Computed values

CaMnN2 in P21/c | r2SCAN | magnetic moment 0.00 μB/atom
Ge2N in P-1 | r2SCAN | formation energy 0.00 eV/atom